Relaxed structures from a DFT study of these cases:
- bis(2,4-dimethylpentadienyl)ruthenium adsorbed on a full inhibitor layer of aniline (bound by aniline → C6H6N* + ½ H2; 5.4 per nm²) on bare Cu(111)
- the reaction Ru(dmpd)2 → Ru(dmpd)* + dmpd* (Ru(dmpd)2 = bis(2,4-dimethylpentadienyl)ruthenium) at a full inhibitor layer of aniline (bound by aniline → C6H6N* + ½ H2; 5.4 per nm²) on bare Cu(111)
- the reaction [C6H6N]* + Ru(dmpd)2 → dmpd* + [C6H6N]Ru(dmpd) (Ru(dmpd)2 = bis(2,4-dimethylpentadienyl)ruthenium) at a full inhibitor layer of aniline (bound by aniline → C6H6N* + ½ H2; 5.4 per nm²) on bare Cu(111)
- the reaction Ru(dmpd)2 → C14H21Ru* + H* (by C-H scission; Ru(dmpd)2 = bis(2,4-dimethylpentadienyl)ruthenium) at a full inhibitor layer of aniline (bound by aniline → C6H6N* + ½ H2; 5.4 per nm²) on bare Cu(111)
- bis(2,4-dimethylpentadienyl)ruthenium adsorbed on a full inhibitor layer of aniline (bound by aniline → C6H6N* + ½ H2; 5.4 per nm²), less one molecule per cell, on bare Cu(111)
- the reaction Ru(dmpd)2 → C14H21Ru* + H* (by C-H scission; Ru(dmpd)2 = bis(2,4-dimethylpentadienyl)ruthenium) at a full inhibitor layer of aniline (bound by aniline → C6H6N* + ½ H2; 5.4 per nm²), less one molecule per cell, on bare Cu(111)
- the reaction Ru(dmpd)2 → Ru(dmpd)* + dmpd* (Ru(dmpd)2 = bis(2,4-dimethylpentadienyl)ruthenium) at a full inhibitor layer of aniline (bound by aniline → C6H6N* + ½ H2; 5.4 per nm²), less one molecule per cell, on bare Cu(111)
- the reaction [C6H6N]* + Ru(dmpd)2 → dmpd* + [C6H6N]Ru(dmpd) (Ru(dmpd)2 = bis(2,4-dimethylpentadienyl)ruthenium) at a full inhibitor layer of aniline (bound by aniline → C6H6N* + ½ H2; 5.4 per nm²), less one molecule per cell, on bare Cu(111)

They can include metastable forms and reference structures, such as a clean host or a free molecule. Learned potentials proposed many of the starting structures, and made any amorphous part.

A slab (C56Cu108H64N7Ru, net moment 1 μB), relaxed in r2SCAN+rVV10 with the first 54 atoms held:
236
Lattice="13.0813 0 0 -6.5407 11.3288 0 0 0 32.5" pbc="T T F"
Cu 2.907 0 6
Cu 7.267 0 6
Cu 11.628 0 6
Cu 0.727 1.259 6
Cu 5.087 1.259 6
Cu 9.448 1.259 6
Cu -1.454 2.518 6
Cu 2.907 2.518 6
Cu 7.267 2.518 6
Cu 0.727 3.776 6
Cu 5.087 3.776 6
Cu 9.448 3.776 6
Cu -1.454 5.035 6
Cu 2.907 5.035 6
Cu 7.267 5.035 6
Cu -3.634 6.294 6
Cu 0.727 6.294 6
Cu 5.087 6.294 6
Cu -1.454 7.553 6
Cu 2.907 7.553 6
Cu 7.267 7.553 6
Cu -3.634 8.811 6
Cu 0.727 8.811 6
Cu 5.087 8.811 6
Cu -5.814 10.07 6
Cu -1.453 10.07 6
Cu 2.907 10.07 6
Cu 1.454 0 8.056
Cu 5.814 0 8.056
Cu 10.174 0 8.056
Cu -0.727 1.259 8.056
Cu 3.634 1.259 8.056
Cu 7.994 1.259 8.056
Cu 1.454 2.518 8.056
Cu 5.814 2.518 8.056
Cu 10.174 2.518 8.056
Cu -0.727 3.776 8.056
Cu 3.634 3.776 8.056
Cu 7.994 3.776 8.056
Cu -2.907 5.035 8.056
Cu 1.454 5.035 8.056
Cu 5.814 5.035 8.056
Cu -0.727 6.294 8.056
Cu 3.634 6.294 8.056
Cu 7.994 6.294 8.056
Cu -2.907 7.553 8.056
Cu 1.454 7.553 8.056
Cu 5.814 7.553 8.056
Cu -5.087 8.811 8.056
Cu -0.727 8.811 8.056
Cu 3.634 8.811 8.056
Cu -2.907 10.07 8.056
Cu 1.454 10.07 8.056
Cu 5.814 10.07 8.056
Cu 10.893 1.232 10.049
Cu 8.692 0.009 10.081
Cu 6.534 1.21 10.094
Cu 2.174 1.28 10.135
Cu -0.01 2.472 10.123
Cu 4.348 2.501 10.087
Cu 8.723 2.508 10.075
Cu 6.49 3.749 10.093
Cu 10.91 3.743 10.082
Cu 2.179 3.78 10.111
Cu 4.32 5.003 10.138
Cu 8.728 5.031 10.086
Cu 0.005 5.057 10.09
Cu -2.22 6.281 10.105
Cu 2.187 6.317 10.133
Cu 6.548 6.282 10.088
Cu 4.361 7.54 10.082
Cu 0.025 7.55 10.148
Cu -2.187 8.791 10.079
Cu 2.172 8.798 10.089
Cu -0.032 10.047 10.138
Cu 4.389 10.046 10.088
Cu -4.353 10.057 10.11
Cu -6.532 11.322 10.11
Cu -2.223 11.302 10.128
Cu -4.359 7.555 10.161
Cu 6.535 8.748 10.162
Cu 7.252 4.943 12.035
Cu 2.913 10.143 11.991
Cu 11.624 0.009 12.13
Cu 5.1 1.218 12.063
Cu 9.46 1.269 12.14
Cu 7.289 2.458 12.056
Cu 0.675 3.744 12.056
Cu 9.453 3.749 12.091
Cu -1.477 4.987 12.079
Cu 5.11 6.241 12.055
Cu -1.438 7.488 12.06
Cu 7.255 10.014 12.068
Cu 2.83 0.078 12.188
Cu 11.603 2.494 12.165
Cu 2.963 2.609 12.167
Cu 2.818 5.135 12.188
Cu 9.451 6.242 12.25
Cu 0.692 6.295 12.249
Cu 3.012 7.641 12.152
Cu -3.609 8.807 12.181
Cu 0.786 8.809 12.211
Cu 5.147 8.804 12.236
Cu -1.527 10.027 12.16
Cu 0.704 11.318 12.238
Cu 0.7 1.25 12.268
Cu 5.123 3.736 12.251
Cu 7.28 7.434 12.293
H 10.917 1.243 13.109
N 3.965 3.312 13.836
H 7.554 4.19 13.85
N 3.937 8.474 13.799
N -2.607 9.451 13.827
N 0.641 10.104 13.81
N 1.842 0.771 13.855
N 1.823 5.906 13.855
N 8.391 6.79 13.891
H 3.463 9.345 14.045
H 0.355 3.639 14.11
H 3.483 4.17 14.103
H 2.315 6.754 14.131
H -1.59 6.923 14.057
H 7.218 9.647 14.083
H -0.273 9.726 14.06
H -3.034 10.324 14.134
H 5.366 0.99 14.193
H 2.297 1.633 14.152
H 5.196 6.091 14.236
H -4.334 7.666 14.267
H 8.806 0.831 14.403
C 7.854 4.578 14.831
C 1.475 0.098 15.03
C 4.361 2.711 15.043
C 1.39 5.3 15.039
C 8.264 5.907 14.974
C -1.718 7.468 14.999
C 4.35 7.924 15.024
C -2.251 8.762 15.001
C -5.642 10.153 15.029
C 1.281 10.357 15.04
C 5.071 1.51 15.109
C 0.65 4.113 15.051
C 4.972 6.678 15.132
C 8.621 0.158 15.238
H 7.451 2.687 15.741
C 7.786 3.703 15.903
H 0.41 8.643 16.003
H -1.051 5.793 16.14
C 1.007 9.536 16.145
H 3.712 9.645 16.13
H -0.327 2.608 16.209
C 0.25 3.525 16.241
H 3.458 4.254 16.231
C -1.41 6.812 16.18
H 6.757 8.483 16.165
C 4.124 8.649 16.203
C -2.458 9.372 16.249
C 7.166 9.482 16.209
C 1.742 0.684 16.278
C 5.442 0.972 16.334
H 2.206 1.661 16.314
C 4.02 3.331 16.255
C 1.708 5.885 16.278
C 8.575 6.334 16.274
H 2.272 6.811 16.3
H -2.893 10.363 16.285
H 5.997 0.047 16.363
H 5.824 5.215 16.431
C 5.328 6.172 16.374
H -4.199 7.36 16.435
C 9.082 0.489 16.506
H 9.672 1.389 16.64
C 8.118 4.138 17.182
C 8.504 5.464 17.352
C -1.586 7.445 17.406
C 4.447 8.126 17.443
C -2.116 8.729 17.428
C 1.445 9.887 17.412
C -5.656 10.08 17.439
C 1.441 0.024 17.459
C 5.115 1.607 17.526
C 4.398 2.796 17.475
C 0.599 4.096 17.462
C 1.327 5.282 17.467
C 5.05 6.878 17.54
C 2.208 11.036 17.607
H 8.054 3.455 18.021
H 11.056 3.068 18.109
H 8.755 5.843 18.338
H -1.333 6.928 18.325
H 4.248 8.717 18.33
H 1.189 9.249 18.251
H 1.676 0.51 18.401
H 11.693 1.345 18.431
H 4.125 3.32 18.385
H 0.298 3.619 18.387
H 1.603 5.753 18.405
H -2.282 9.242 18.37
H 7.207 9.548 18.358
H 5.422 1.177 18.472
H 5.328 6.463 18.502
H 2.547 11.319 18.597
C 11.085 2.188 18.74
H 9.662 4.16 19.644
C 10.343 2.141 19.945
H -0.413 5.282 19.92
C 9.627 3.331 20.346
H 0.647 1.007 20.36
H 11.157 0.276 20.606
H 0.763 3.333 20.641
C 10.437 1.045 20.875
C -0.52 5.624 20.95
H -1.448 6.191 21.034
H 9.138 5.754 21.226
H 0.302 6.314 21.169
H 9.53 0.644 21.306
C 0.682 0.861 21.441
C 0.229 3.308 21.588
C 9.114 3.618 21.63
H 1.728 0.729 21.735
H 7.572 5.086 21.699
H -6.384 11.267 21.686
Ru 11.156 2.824 21.898
C -0.516 4.48 21.928
C 8.65 5.029 21.88
C 0.092 2.027 22.189
H 8.774 1.687 22.627
C 9.16 2.691 22.724
H 8.818 5.317 22.917
C -1.289 4.531 23.121
H -1.951 5.388 23.214
C -0.7 1.795 23.359
H 12.178 0.75 23.569
H 8.961 3.133 23.696
H -0.883 4.197 24.064
H -0.583 2.395 24.248

A slab (C43Cu108H47N6), relaxed in r2SCAN+rVV10 with the first 54 atoms held:
204
Lattice="13.0813 0 0 -6.5407 11.3288 0 0 0 32.5" pbc="T T F"
Cu 2.907 0 6
Cu 7.267 0 6
Cu 11.628 0 6
Cu 0.727 1.259 6
Cu 5.087 1.259 6
Cu 9.448 1.259 6
Cu -1.454 2.518 6
Cu 2.907 2.518 6
Cu 7.267 2.518 6
Cu 0.727 3.776 6
Cu 5.087 3.776 6
Cu 9.448 3.776 6
Cu -1.454 5.035 6
Cu 2.907 5.035 6
Cu 7.267 5.035 6
Cu -3.634 6.294 6
Cu 0.727 6.294 6
Cu 5.087 6.294 6
Cu -1.454 7.553 6
Cu 2.907 7.553 6
Cu 7.267 7.553 6
Cu -3.634 8.811 6
Cu 0.727 8.811 6
Cu 5.087 8.811 6
Cu -5.814 10.07 6
Cu -1.453 10.07 6
Cu 2.907 10.07 6
Cu 1.454 0 8.056
Cu 5.814 0 8.056
Cu 10.174 0 8.056
Cu -0.727 1.259 8.056
Cu 3.634 1.259 8.056
Cu 7.994 1.259 8.056
Cu 1.454 2.518 8.056
Cu 5.814 2.518 8.056
Cu 10.174 2.518 8.056
Cu -0.727 3.776 8.056
Cu 3.634 3.776 8.056
Cu 7.994 3.776 8.056
Cu -2.907 5.035 8.056
Cu 1.454 5.035 8.056
Cu 5.814 5.035 8.056
Cu -0.727 6.294 8.056
Cu 3.634 6.294 8.056
Cu 7.994 6.294 8.056
Cu -2.907 7.553 8.056
Cu 1.454 7.553 8.056
Cu 5.814 7.553 8.056
Cu -5.087 8.811 8.056
Cu -0.727 8.811 8.056
Cu 3.634 8.811 8.056
Cu -2.907 10.07 8.056
Cu 1.454 10.07 8.056
Cu 5.814 10.07 8.056
Cu -2.176 6.282 10.047
Cu 6.545 1.231 10.108
Cu 10.887 1.233 10.066
Cu 2.178 1.274 10.139
Cu -0.002 2.467 10.106
Cu 4.364 2.513 10.086
Cu 8.705 2.512 10.066
Cu 2.19 3.766 10.11
Cu 10.896 3.759 10.067
Cu 0.01 5.039 10.093
Cu 8.682 5.021 10.079
Cu 2.171 6.275 10.076
Cu 6.535 6.292 10.141
Cu 4.38 7.537 10.067
Cu 8.698 7.56 10.147
Cu -2.186 8.788 10.085
Cu 2.153 8.837 10.074
Cu 6.543 8.773 10.108
Cu -4.353 10.042 10.12
Cu 4.377 10.029 10.107
Cu -0.045 10.066 10.145
Cu -6.527 11.321 10.093
Cu -2.225 11.307 10.132
Cu 2.151 11.32 10.095
Cu 6.501 3.796 10.163
Cu 4.339 5.029 10.18
Cu 0.038 7.551 10.162
Cu 0.681 3.708 12.049
Cu -3.557 6.218 12.006
Cu 2.882 7.614 11.974
Cu 7.239 10.026 12.044
Cu 5.097 1.214 12.061
Cu 9.443 1.273 12.074
Cu 7.289 2.512 12.094
Cu 11.591 2.484 12.105
Cu 9.45 3.738 12.099
Cu -1.456 4.976 12.079
Cu -1.435 7.471 12.072
Cu 2.953 10.092 12.089
Cu 5.077 11.326 12.086
Cu 7.258 0.008 12.238
Cu 2.811 0.054 12.194
Cu 2.965 2.554 12.168
Cu 7.274 5.044 12.214
Cu 2.783 5.084 12.186
Cu 4.99 6.294 12.155
Cu -3.609 8.739 12.193
Cu 0.731 8.826 12.23
Cu 5.109 8.822 12.185
Cu -1.531 10.026 12.173
Cu 0.658 1.229 12.292
Cu 5.099 3.767 12.269
Cu 0.695 6.293 12.279
H 7.601 7.388 13.228
N 5.041 7.667 13.762
N -2.649 9.462 13.819
N 0.765 10.142 13.822
N 1.772 0.641 13.887
N 3.994 3.201 13.851
N 1.823 5.784 13.899
C 7.209 6.599 13.867
H 6.185 1.624 14.039
H 0.062 3.724 14.014
H 7.548 9.369 14.025
H 9.411 0.445 14.096
H -3.063 10.35 14.097
H 2.172 1.517 14.217
H 3.389 3.953 14.175
H 9.131 5.663 14.199
H 2.351 6.596 14.211
H -1.947 6.873 14.174
C 5.875 6.732 14.341
H 4.22 7.824 14.342
H -0.114 9.934 14.292
C 8.07 5.651 14.447
C 1.814 10.013 14.746
C 2.916 10.886 14.729
C 5.645 1.766 14.979
C 4.493 2.56 14.997
C 0.424 4.081 14.983
C 1.329 5.15 15.043
C -2.213 8.853 14.99
C -5.496 9.887 14.988
C -5.146 11.241 15.03
C -1.843 7.508 15.057
C 7.612 4.777 15.425
C 5.466 5.893 15.397
H 11.37 0.08 15.556
C 3.984 10.73 15.609
C 1.786 9.02 15.74
H 8.263 4.022 15.843
H 4.458 5.991 15.787
H 0.934 8.349 15.788
C 6.321 4.938 15.919
H -0.806 2.686 16.036
H 7.1 0.662 16.092
C 6.184 1.24 16.144
C -0.09 3.495 16.129
H 7.155 8.098 16.086
C 7.373 9.158 16.149
C 3.874 2.764 16.241
H -0.945 5.937 16.209
C -1.332 6.949 16.234
C -2.12 9.621 16.177
H -2.438 10.658 16.158
C 1.425 0.525 16.293
H 2.984 3.381 16.291
C 1.72 5.574 16.325
H 1.66 1.577 16.356
H 2.424 6.392 16.409
H 9.735 2.123 16.636
C 3.944 9.74 16.579
H 5.983 4.302 16.727
C 2.826 8.911 16.654
H 10.046 3.917 16.996
C -1.614 9.085 17.341
H 4.76 9.634 17.281
C 5.574 1.476 17.373
C 4.407 2.231 17.406
C 9.839 2.92 17.366
C 0.29 3.944 17.392
C -1.188 7.741 17.396
H 2.766 8.17 17.444
C -5.626 9.771 17.395
C 1.211 4.984 17.474
C -5.351 11.133 17.453
Cu -2.892 6.62 17.631
H 8.321 5.002 17.938
H -0.625 7.372 18.248
H -1.525 9.715 18.219
H 9.516 0.548 18.337
H 6.011 1.086 18.285
H 3.908 2.425 18.35
H -0.14 3.499 18.281
H 7.307 9.193 18.299
H 1.238 0.314 18.409
H 1.534 5.349 18.443
C 8.838 5.673 18.624
C 9.778 2.664 18.685
H 8.144 6.429 19.009
C 9.597 1.249 19.168
C 9.908 3.666 19.729
C 9.519 4.973 19.717
H 10.443 0.944 19.793
H 8.702 1.164 19.792
H 10.314 3.293 20.667
H -2.762 6.704 20.711
C -3.324 5.797 20.954
H 8.806 6.13 21.38
H -2.777 5.244 21.718

A molecule (C13H17NRu), relaxed in r2SCAN+rVV10:
32
C13H17NRu
N -0.083 -0.649 -1.392
C 1.239 -0.939 -1.689
C 1.596 -1.556 -2.898
C 2.922 -1.841 -3.184
C 3.925 -1.519 -2.276
C 3.578 -0.907 -1.074
C 2.257 -0.619 -0.78
H -0.694 -0.94 -2.157
H 0.818 -1.811 -3.612
H 3.174 -2.318 -4.124
H 4.96 -1.742 -2.5
H 4.35 -0.65 -0.357
H 1.978 -0.142 0.152
Ru -1.039 0.149 0.07
C -0.069 1.863 0.667
C -1.465 2.04 0.981
C -2.247 3.17 0.369
C -2.169 1.067 1.74
C -1.716 -0.24 2.064
C -2.736 -1.267 2.474
C -0.343 -0.622 1.847
H 0.31 2.511 -0.121
H 0.665 1.682 1.447
H -3.305 2.929 0.262
H -1.847 3.426 -0.613
H -2.164 4.066 0.991
H -3.244 1.213 1.799
H -3.739 -1.012 2.131
H -2.763 -1.357 3.564
H -2.472 -2.25 2.079
H 0.477 -0.043 2.265
H -0.155 -1.694 1.875
